crystal	space group	case	functional	remark	result	observed
AlB6N4Sb3	Cm	-	PET-MAD-S 1.6 (machine-learned potential)	without LO-TO splitting	highest zone-center phonon frequency 1217 cm⁻¹	-
AsGa$_{3}$In$_{2}$N$_{6}$	P3m1, #156	-	PET-OMAD-S (machine-learned potential)	-	lowest optical phonon at the zone centre (negative if imaginary) 48.60 cm⁻¹	-
ordered W$_{0.75}$Mo$_{0.25}$	P2/m, #10	(100) in-plane biaxial strain of -2.4%	PBE	-	density of states within about 0.2 eV of the Fermi level 0.494 states/eV per atom; mean Fermi velocity 7.347 10⁵ m/s; energy relative to the unstrained cell 31.20 meV/atom; mean in-plane stress, positive in tension -13.35 GPa	-
CCuGa	F-43m, #216	-	PET-OMAD-S (machine-learned potential)	doubtful: the cell is unstable against strain in DFT	elastic constant C11 266.2 GPa; elastic constant C12 147.3 GPa; elastic constant C44 -216.4 GPa	-
TaNbSb2	Imm2	-	MACE-MPA-0 (machine-learned potential)	without LO-TO splitting	highest zone-center phonon frequency 211 cm⁻¹	-
ordered Ga$_{0.5}$Al$_{0.5}$As	C222, #21	-	PBE	-	lattice constant a 5.739 Å; lattice constant b 17.23 Å; lattice constant c 5.741 Å; density 4.327 g/cm³; mean distance to the nearest neighbour 2.483 Å	-
D022 TiAl3	I4/mmm	-	PBE	-	density 3.358 g/cm³; mean distance to the nearest neighbour 2.719 Å; lattice constant a 3.846 Å; lattice constant c 8.613 Å; mean distance from the Ti site to its 12 nearest neighbours 2.831 Å	density 3.4 g/cm³, a = 3.849 Å (tetragonal)
ordered In$_{0.4}$Al$_{0.6}$P$_{0.8}$As$_{0.2}$	R3m, #160	-	PBEsol	-	formation energy -0.39 eV per atom	-
SSe$_{2}$Y$_{2}$	P-6m2, #187	biaxially strained by +2% in the (0001) plane, cell otherwise fixed	PBEsol	-	lowest optical phonon at the zone centre (negative if imaginary) 41.19 cm⁻¹; mean electronic relative permittivity 6.350	-
Pt6AgZn	P4/mmm	+1% uniaxial strain along [100]	PBEsol	-	volume 14.9 Å³ per atom	-
Al$_{2}$Au$_{2}$Th	P4/nmm, #129	-	PET-OMat-S (machine-learned potential)	-	bulk modulus 113 GPa	-
silicon dioxide (SiO$_{2}$)	I4$_{1}$/amd, #141	-0.8% axial strain in the [100] direction	LDA (VWN)	-	computed band gap 5.80 eV	unstrained SiO2 (quartz, P3121): band gap 9.0 eV (approximate)
CoFeMnPd	P4mm, #99	-	LDA	-	net magnetic moment 1.96 μB per atom	-
ordered Rb$_{0.5}$Li$_{0.5}$TaO$_{3}$	R3m, #160	-	SevenNet-l3i5 (machine-learned potential)	-	volume 13.2 Å³ per atom	-
LiS$_{2}$Sc	R-3m, #166	(0001) in-plane biaxial strain of -2%	PET-OMAD-S+D3(BJ) (machine-learned potential)	-	lowest optical phonon at the zone centre (negative if imaginary) 220.6 cm⁻¹	-
Ta5NbN6	Cm	-	PET-MAD-S 1.6 (machine-learned potential)	without LO-TO splitting	highest zone-center phonon frequency 701 cm⁻¹	-